Ga2InP3 (Imm2) | r2SCAN+rVV10 | magnetic moment 0.00 μ_B/atom
BeGa2GeN4 (Pc) | r2SCAN+rVV10 | magnetic moment 0.00 μ_B/atom
Sc4TiTaMo4C10 (R-3m) | DFT (r2SCAN) | magnetic moment 0.00 μ_B/atom
Ta4O7F5 (C2/m) | DFT (r2SCAN) | magnetic moment 0.00 μ_B/atom
Zr2CuGa3 (Cm) | DFT (r2SCAN) | magnetic moment 0.00 μ_B/atom
NbTiB4 (Cmcm) | DFT (r2SCAN) | magnetic moment 0.00 μ_B/atom
As2Se3 (R-3m) | r2SCAN+rVV10 | magnetic moment 0.00 μ_B/atom
Cd3Ag2SiSe6 (Cc) | r2SCAN+rVV10 | magnetic moment 0.00 μ_B/atom
alpha-PbO2 | r2SCAN+rVV10 | magnetic moment 0.00 μ_B/atom
Ca2Te7O16 (C2) | hybrid DFT (HSE06) | magnetic moment 0.00 μ_B/atom
FeMn2B4 (Immm) | DFT (r2SCAN) | magnetic moment 1.04 μ_B/atom
Pt2Se3S (P-3m1) | HSE06+D3 | magnetic moment 0.00 μ_B/atom
FeEu2H6 (Fm-3m) | DFT (r2SCAN) | magnetic moment 1.56 μ_B/atom
AuAs2Te2 (R-3m) | r2SCAN+rVV10 | magnetic moment 0.00 μ_B/atom
Ta5Fe6GeSb4 (P1) | DFT (r2SCAN) | magnetic moment 0.00 μ_B/atom
delafossite-type NbCuN2 | DFT (r2SCAN) | magnetic moment 0.00 μ_B/atom
Al3Ta2TiHf (P-6m2) | DFT (r2SCAN) | magnetic moment 0.00 μ_B/atom
Sc4Y2SiS5 (Cmmm) | DFT (r2SCAN) | magnetic moment 0.00 μ_B/atom
SnZnY (P6_3/mmc) | DFT-PBEsol | magnetic moment 0.00 μ_B/atom
Ba3WO6 (I4/m) | r2SCAN+U | magnetic moment 0.00 μ_B/atom
Ta3MnFe8Al4 (Pm-3m) | DFT (r2SCAN) | magnetic moment 0.00 μ_B/atom
SnHfS3 (Pnma) | r2SCAN+rVV10 | magnetic moment 0.00 μ_B/atom
double perovskite Cs2AgInF6 (Fm-3m) | DFT (r2SCAN) | magnetic moment 0.00 μ_B/atom
Mo2SiSe2S4 (C2/m) | optB86b-vdW | magnetic moment 0.00 μ_B/atom
half-Heusler SnCoTa | r2SCAN+rVV10 | magnetic moment 0.00 μ_B/atom
MoLiO2 (C2/m) | r2SCAN+U | magnetic moment 0.00 μ_B/atom
CoLiK2H6 (R-3m) | r2SCAN+rVV10 | magnetic moment 0.00 μ_B/atom
Pt3Ba4Si16P4 (P-43n) | DFT (r2SCAN) | magnetic moment 0.00 μ_B/atom
GaIr2Ge (Pmn2_1) | r2SCAN+rVV10 | magnetic moment 0.00 μ_B/atom
Cd4N2Se (I-4) | hybrid DFT (HSE06) | magnetic moment 0.00 μ_B/atom
Ti4BiGd3O14 (P2_1) | r2SCAN+U (remark: the magnetic order is undecided) | magnetic moment 0.32 μ_B/atom
W11ReAlSi23Bi4 (I4/mmm) | DFT (r2SCAN) | magnetic moment 0.00 μ_B/atom